First-principles data

r²SCAN run on VPd4Ag (Pmmm) finished: Pd–Pd nearest-neighbor distance = 2.64 Å, minimum V–Pd interatomic distance = 2.68 Å, Ag–Ag nearest-neighbor distance = 2.77 Å
r²SCAN run on FeNb3Se6 (P6322) finished: minimum Fe–Se interatomic distance = 2.56 Å, minimum Nb–Se interatomic distance = 2.60 Å